First-principles data

At the DFT (LDA) level, CsRbSc2Se4 (C2/m, no. 12) (-0.5% uniaxial deformation along [001]) shows a hole effective mass (harmonic mean over directions) of 0.375 m0.
According to DFT-PBEsol, MgZn6O7 (C2/m, no. 12) (-1.2% uniaxial deformation along [010]) (remark: doubtful) has a hole effective mass (harmonic mean over directions) of 0.865 m0.
According to DFT-PBE, LuTaO4 (Cmmm, no. 65) has a hole effective mass (harmonic mean over directions) of 3.289 m0.
At the DFT (r2SCAN) level, In2Ga2SeTe3 (Fmm2, no. 42) ((100) plane strained biaxially by +3%, remaining dimensions unchanged) shows a hole effective mass (harmonic mean over directions) of 0.443 m0, a strain energy of 5.621 meV/atom and an average in-plane stress (tensile positive) of 0.957 GPa.
According to DFT-PBEsol, YTaO4 (P21) (+2% biaxial strain in the (001) plane, other dimensions held) has a hole effective mass (harmonic mean over directions) of 1.868 m0 and an average in-plane stress (tensile positive) of 8.661 GPa.
At the DFT-PBE level, MgCd2ZnTe4 (Cm, no. 8) (+1% uniaxial deformation along [001]) shows a hole effective mass (harmonic mean over directions) of 0.214 m0, a strain energy of 0.382 meV/atom and a longitudinal stress in uniaxial tension (+) or compression (−) of 0.411 GPa.
At the optB88-vdW level, YSc2InN4 (R-3m, no. 166) shows a hole effective mass (harmonic mean over directions) of 0.416 m0.
According to DFT-PBEsol, paraelectric LiNbO3 has a hole effective mass (harmonic mean over directions) of 1.797 m0.
At the WC level, ZnPtF6 (R-3, no. 148) (-1% uniaxial deformation along [11-20]) (remark: doubtful) shows a hole effective mass (harmonic mean over directions) of 3.219 m0.
At the rev-vdW-DF2 level, PbSiS2F2 (Pmn21) shows a hole effective mass (harmonic mean over directions) of 1.387 m0.
At the DFT (r2SCAN) level, wurtz-stannite AgCd2GaS4 shows a hole effective mass (harmonic mean over directions) of 0.520 m0.
At the DFT (LDA) level, ZnCl2 (R-3m) (on the lattice of MnCl2) (remark: doubtful) shows a hole effective mass (harmonic mean over directions) of 1.685 m0.
At the DFT-PBEsol level, LaScS3 (P3m1) (remark: doubtful) shows a hole effective mass (harmonic mean over directions) of 0.509 m0.
According to DFT-PBE, Rb3Cl2I (P-6m2, no. 187) has a hole effective mass (harmonic mean over directions) of 1.265 m0.
At the DFT-PBEsol level, In3BP4 (P-43m, no. 215) (remark: doubtful) shows a hole effective mass (harmonic mean over directions) of 0.474 m0.
Experiment gives unstrained ZnS (phase not stated) a hole mass of 0.58 m_e. According to DFT (LDA), 8H-ZnS (-0.8% (0001) biaxial strain) has a hole effective mass (harmonic mean over directions) of 0.413 m0.